First-principles data

According to r²SCAN, the (110) surface of tetragonal Y4IrAg3 in P4/mmm, no. 123 (t_film = 7.4 Å) has a mean density of states in a window of roughly ±0.2 eV centred on E_F of 0.765 states/eV per atom.